First-principles data

According to r2SCAN meta-GGA, Sc2AlN3 in P-3m1, No. 164 (biaxially strained by -1.5% in the (0001) plane) has an energy relative to the unstrained structure of 8.664 meV per atom and a mean in-plane normal stress in the tension-positive convention of -8.765 GPa.
At the r2SCAN meta-GGA level, MgCdO2 in R-3m, No. 166 (biaxially strained by +0.8% in the (0001) plane) shows an energy relative to the unstrained structure of 1.161 meV per atom and a mean in-plane normal stress in the tension-positive convention of 2.264 GPa.
According to DFT-LDA, CdSbP in C2, No. 5 (under uniaxial strain of +1.5% in the [100] direction) has an energy relative to the unstrained structure of 0.997 meV per atom and a σ_uniaxial (tensile > 0) of 0.807 GPa.
At the GGA-PBEsol level, CdMgSSe in R3m (-0.75% biaxial strain in the (0001) plane) shows an energy relative to the unstrained structure of 0.818 meV per atom and a mean in-plane normal stress in the tension-positive convention of -0.694 GPa.
At the PET-OMAD-S (machine-learned potential) level, zinc-blende cadmium monosulfide in F-43m, No. 216 (under uniaxial strain of -1% in the [110] direction) shows an energy relative to the unstrained structure of 0.366 meV per atom and a σ_uniaxial (tensile > 0) of -0.477 GPa.
According to DFT-LDA, silver orthothiophosphate (Ag3PS4) in Pmn2_1, No. 31 (biaxially strained by +1% in the (001) plane) has an energy relative to the unstrained structure of 1.416 meV per atom and a mean in-plane normal stress in the tension-positive convention of 1.118 GPa.
According to SOGGA, Ca2AuBi in Fm-3m (-2.25% biaxial strain in the (001) plane, other dimensions held) has an energy relative to the unstrained structure of 10.69 meV per atom and a mean in-plane normal stress in the tension-positive convention of -2.972 GPa.
At the r2SCAN meta-GGA level, Ba2OTe in P4/nmm, No. 129 (strained +4.5% in shear between [001] and [100]) shows an energy relative to the unstrained structure of 2.314 meV per atom and a shear stress of 0.510 GPa.
At the GGA-PBEsol level, GaAl3N4 in R-3m, No. 166 (uniaxially strained by +1.5% along [1-100], zero transverse strain) shows an energy relative to the unstrained structure of 3.301 meV per atom and a σ_uniaxial (tensile > 0) of 8.349 GPa.
According to r2SCAN meta-GGA, In3Al2P2Sb3 in R3m, No. 160 (under uniaxial strain of +1.5% in the [1-100] direction) has an energy relative to the unstrained structure of 1.182 meV per atom and a σ_uniaxial (tensile > 0) of 0.967 GPa.
At the WC level, MgCd2Se3 in Cmc21 (+2% biaxial strain in the (001) plane) shows an energy relative to the unstrained structure of 5.373 meV per atom and a mean in-plane normal stress in the tension-positive convention of 1.540 GPa.
At the r2SCAN+rVV10 level, Cs2SrPb2Se4 in C2/m, No. 12 ((001) biaxial strain, ε∥ = -1.5%, ε⊥ = 0) shows an energy relative to the unstrained structure of 2.938 meV per atom and a mean in-plane normal stress in the tension-positive convention of -0.909 GPa.